First-principles data

bare TiN(100) modified by 2:1 O-for-N replacement (8.4/nm²), recoil ejection of TiO from the surface, kick along the outward normal to the group TiO as a whole with ligands that it shared with its neighbours, which has 3 Ti-O and 1 O-Ti bonds to the surface and whose Ti lies 0.61 Å below the highest atom, 0.71 nm² cell at 0 K, one trajectory after a recoil of 13.89 eV
functional: r2SCAN molecular dynamics
kinetic energy of TiO along the surface normal at t = 93.9 fs: 0.96 eV
kinetic energy of TiO along the surface normal at t = 127.59 fs: 0.54 eV
kinetic energy of TiO along the surface normal at t = 172.5 fs: 0.34 eV